orthorhombic La$_4$PSbAs$_2$ (space group Cmmm, orthorhombic); HSE06 (remark: doubtful: it includes the strain energy of another functional's geometry); La$_4$PAs$_3$–La$_4$PSb$_3$ mixing energy (Cmmm endmembers as reference) 7.277 meV atom⁻¹